* GeTiSe$_3$ in R$\bar{3}$, no. 148, pressure: 4.5 GPa: MS0 density of states within about 0.2 eV of the Fermi level 0.472 states/eV per atom, spin polarisation near the Fermi level 73.17 %, largest spin moment on one atom 0.426 μB
* CsCdCO$_3$F in P$\bar{6}$m2, no. 187: r2SCAN+D4 theoretical smallest direct gap 2.116 eV
* Ba$_4$AgAuO$_6$ in Cmcm, no. 63: HSE06 theoretical smallest direct gap 3.101 eV
* iridium monoboride in Cmcm, no. 63, biaxially strained by +3% in the (010) plane: HSEsol volume 11.4 Å³/atom